Simulation summary

DFT (PBE) predicts that a neutral N vacancy (site 3 of 3) in HfZr2N3 in P-3m1 (36-atom cell) has an average DOS within approximately ±0.4 eV of the Fermi level of 0.324 states/eV per atom.
DFT (PBE) predicts that the TiN(110) surface (t$_{film}$ = 5.9 Å) (remark: doubtful: it includes the strain energy of another functional's geometry) has a surface energy γ of 2.7 J m⁻².
DFT (PBE) gives Ta2VB6 in R-3m an average DOS within approximately ±0.4 eV of the Fermi level of 0.403 states/eV per atom.
DFT (PBE) predicts that the tetragonal ZrTi$_3$VN$_5$(110) surface in I4mm (t$_{film}$ = 6.5 Å) has a net magnetization of 0.1 Bohr magnetons per atom.
DFT (PBE) gives the (100) surface of Mg6SiSnGe in Imm2 (4.6 Å film) a mean nearest-neighbour distance of 2.721 Å, a slab thickness d between the centres of the outermost atoms of 3.224 Å and a minimum nearest-neighbour distance of 2.681 Å.
PBE+D3(BJ) predicts that an isolated sheet of monoclinic ZrSnS$_4$ in P2/m (1-layer slab) has an IP of 6.5 eV.
HSE06@PBE predicts that a (110) slab of InSb (around 12 angstroms thick, outermost antimony swapped out for bismuth) has a theoretical minimum direct band gap of 0.961 eV.
DFT (PBE) gives a neutral missing B atom (site 2 of 5) in monoclinic B$_5$N$_2$P$_2$As in Cm (40-atom simulation cell) a max. displacement of host atoms of 0.223 Å.